Calculated properties

DFT (PBE) predicts that Ta2VC3 (Immm) has an electronic DOS in a window of about ±0.2 eV centered on the Fermi energy of 0.445 states/eV per atom.
SevenNet-l3i5 (machine-learned potential) predicts that Al₂In₂AsSb₃ (Pmm2, No. 25) has a ΘD (elastic) of 200.9 K.